First-principles data

[BLYP] TaIrGe (space group Pnma): average DOS within approximately ±0.4 eV of the Fermi level = 0.380 states/eV per atom
[mBEEF] Sn2S3Te (space group P3m1): average DOS within approximately ±0.4 eV of the Fermi level = 0.229 states/eV per atom